r2SCAN with semicore states gives an In atom (bonded to 6 O at 2.13 to 2.35 Å) (the higher in coupling of 2 such) in a-In–Ga–Zn–O with cation ratio In:Ga:Zn = 4:1:1 (pristine structure from quench run 5) (remark: such values missed their lab check, which had only other elements; a learned potential made the glass) a ¹¹⁵In NQCC (C_Q) of 261 MHz. LAK on r2SCAN geometries predicts that an In atom (bonded to 5 O; to 6 O without the defect; 2.44 Å from the defect) at an O vacancy (charge +2; the missing O was bonded to 3 In; nearest metals In at 2.2 Å, In at 2.4 Å, In at 2.7 Å, Zn at 2.9 Å and In at 3.4 Å) in amorphous In-Zn oxide (In:Zn = 5:1) (remark: such values missed their lab check, which had only other elements; a learned potential made the glass) has a ¹¹⁵In NQCC (C_Q) of -295 MHz.